Calculated properties

Within HSE06, W at a substitutional site (W_Si) in c-elemental silicon (charge -1, spin 1/2, about D2d symmetry, nucleus: Si with 4 Si at 2.35 to 2.36 Å, 3.88 Å from the atom with the most spin, mean of 8 alike) (remark: the isotropic part lacks core polarization) is found to have a ²⁹Si HFC A_xx (principal value of smallest magnitude) of -0.04 MHz, a median-magnitude eigenvalue of A(²⁹Si) of -0.09 MHz and a ²⁹Si HF tensor principal value A_ii (largest in magnitude) of -2.51 MHz.

Within HSE06, the Mg–O complex (Mg_Si–O_i) in 4H-carborundum [P63mc] (4H polytype, charge +1, spin 1/2, on the quasi-cubic site of Si, about C1 symmetry, nucleus: Si with 4 C at 1.86 to 1.90 Å, 1.87 Å from the atom with the most spin) (remark: the isotropic part lacks core polarization) is found to have a ²⁹Si HFC A_xx (principal value of smallest magnitude) of 27.6 MHz, a median-magnitude eigenvalue of A(²⁹Si) of 28.4 MHz and a ²⁹Si HF tensor principal value A_ii (largest in magnitude) of 29.9 MHz.